Calculated properties

1. Li5Hg (space group P-6m2, No. 187): DFT-r2SCAN density 3.142 g/cm³, mean distance to the nearest neighbour 2.981 Å, lattice constant a 3.162 Å, lattice constant c 14.36 Å, mean distance from the Li site to its 12 nearest neighbours 3.098 Å
2. Ga2AlIn3Sb6 (space group P31m, No. 157): DFT-PBE density 5.167 g/cm³, mean distance to the nearest neighbour 2.744 Å, lattice constant a 7.847 Å, lattice constant c 7.482 Å, mean distance from the Sb site to its first shell of neighbours 2.781 Å
3. SnPdLa (space group F-43m, No. 216): DFT-r2SCAN density 7.482 g/cm³, mean distance to the nearest neighbour 2.971 Å, lattice constant a 6.862 Å, mean distance from the La site to its 4 nearest neighbours 2.971 Å
4. nickel monoxide (space group P4/nmm, No. 129): rev-vdW-DF2 density 5.981 g/cm³, mean distance to the nearest neighbour 1.901 Å, lattice constant a 3.718 Å, lattice constant c 3.001 Å, mean distance from the Ni site to its 4 nearest neighbours 1.901 Å; vs observed: NiO (bunsenite, Fm-3m): density 6.809 g/cm³ (X-ray density)
5. LuCs3Br6 (space group Fm-3m, No. 225): DFT-PBEsol density 3.975 g/cm³, mean distance to the nearest neighbour 3.086 Å, lattice constant a 12.07 Å, mean distance from the Lu site to its 6 nearest neighbours 2.711 Å
6. VBiCs2O4 (space group C2, No. 5): DFT-PBE density 4.810 g/cm³, mean distance to the nearest neighbour 2.196 Å, lattice constant a 8.407 Å, lattice constant c 5.811 Å, β of the conventional cell 124.0 °, mean distance from the V site to its 4 nearest neighbours 1.899 Å
7. In4CuNi (space group I422, No. 97): DFT-PBE density 8.250 g/cm³, mean distance to the nearest neighbour 2.766 Å, lattice constant a 6.599 Å, lattice constant c 5.376 Å, mean distance from the Ni site to its 10 nearest neighbours 2.782 Å
8. MnSc2O3S (space group P-6m2, No. 187): DFT-PBEsol density 3.524 g/cm³, mean distance to the nearest neighbour 2.092 Å, lattice constant a 3.344 Å, mean distance from the Mn site to its 3 nearest neighbours 1.931 Å
9. GeSc2S4 (space group I-4m2, No. 119): DFT-PBE density 3.312 g/cm³, mean distance to the nearest neighbour 2.560 Å, lattice constant a 5.266 Å, lattice constant c 10.51 Å, mean distance from the Sc site to its 6 nearest neighbours 2.605 Å
10. In6PN5 (space group P31m, No. 157): DFT-PBEsol density 6.496 g/cm³, mean distance to the nearest neighbour 2.186 Å, lattice constant a 6.293 Å, lattice constant c 5.887 Å, mean distance from the In site to its first shell of neighbours 2.190 Å
11. Mn2Cu2AsSb (space group P4mm, No. 99): DFT-PBE (remark: not the ground state) density 7.871 g/cm³, mean distance to the nearest neighbour 2.565 Å, lattice constant a 3.853 Å, lattice constant c 6.163 Å, mean distance from the Mn site to its 12 nearest neighbours 2.654 Å
12. WHfIr2O8 (space group Pmmm): DFT-PBE density 10.41 g/cm³, mean distance to the nearest neighbour 2.010 Å, lattice constant a 3.153 Å, lattice constant b 6.615 Å, lattice constant c 6.689 Å, mean distance from the Hf site to its 6 nearest neighbours 2.065 Å
13. wurtzite beryllium telluride: DFT-PBEsol density 5.136 g/cm³, mean distance to the nearest neighbour 2.427 Å, lattice constant a 3.953 Å, lattice constant c 6.528 Å, mean distance from the Be site to its 4 nearest neighbours 2.430 Å; vs observed: BeTe (F-43m): density 5.09 g/cm³
14. Al2P3 (space group C2/m): DFT-PBEsol density 2.581 g/cm³, mean distance to the nearest neighbour 2.312 Å, lattice constant a 5.506 Å, lattice constant b 16.47 Å, lattice constant c 4.266 Å, β of the conventional cell 102.2 °
15. CdMg4O5 (space group I4/mmm, No. 139): DFT-PBEsol density 4.653 g/cm³, mean distance to the nearest neighbour 2.089 Å, lattice constant a 3.084 Å, lattice constant c 21.73 Å, mean distance from the Cd site to its 6 nearest neighbours 2.237 Å
16. CdHgSSe (space group P3m1): DFT-PBE density 6.192 g/cm³, mean distance to the nearest neighbour 2.626 Å, lattice constant a 4.317 Å, lattice constant c 14.09 Å, mean distance from the Hg site to its 4 nearest neighbours 2.653 Å